Calculated properties

Ta(N(CH$_{3}$)$_{2}$)5 + CH$_{3}$ → Ta(CH$_{3}$NCH$_{2}$)(N(CH$_{3}$)$_{2}$)4 + CH$_{4}$ in the gas phase
functional: ωB97M-V//ωB97X-D3(BJ)
remark: this method missed its lab check on transition metals' reaction enthalpies
molar reaction enthalpy Δ$_{r}$H at T = 298 K: -73.9 kJ mol⁻¹
reaction Gibbs energy Δ$_{r}$G at 100 °C and 1 bar: -76.2 kJ mol⁻¹
reaction Gibbs energy Δ$_{r}$G at 200 °C and 1 bar: -76.8 kJ mol⁻¹
reaction Gibbs energy Δ$_{r}$G at 300 °C and 1 bar: -77.3 kJ mol⁻¹
reaction Gibbs energy Δ$_{r}$G at 400 °C and 1 bar: -77.7 kJ mol⁻¹